- amorphous InGaZnO₄ generated with a cooling rate of 270 K/ps, Ga atom (bonded to 4 O; 3.48 Å from the defect) at interstitial H (charge +1; as a hydroxyl; nearest metals Ga at 2.3 Å, Zn at 2.5 Å, Zn at 2.7 Å, In at 2.8 Å and In at 3.5 Å): r²SCAN (remark: not checked against measurements; a learned potential made the glass; includes a lasting rearrangement of the glass; without the cell's charged background, about 0.2 eV higher per unit of positive charge; with the core hole its sign may differ) initial-state Ga 1s core-level shift (CLS) from the mean Ga binding energy in the defect-free film -0.07 eV, initial-state contribution to the Ga 1s binding energy shift, referenced to the same atom with no defect present 0.08 eV